Simulation summary

Calculations on the Ti_Hf–H_i center in orthorhombic HfO2 [Pca21] (charge +2, spin 1/2, about C1 symmetry, nucleus: Hf with 7 O at 2.11 to 2.22 Å, 2.16 Å from the atom with the most spin) with HSE06 (remark: hardly checked against measurements for such a metal; the electron may be partly the host's own; the isotropic part lacks core polarization) yield a principal ¹⁷⁷Hf hyperfine value (smallest in size) of -13.1 MHz, a principal ¹⁷⁷Hf hyperfine value (middle in size) of -13.3 MHz and a principal ¹⁷⁷Hf hyperfine value (largest in size) of -14.7 MHz.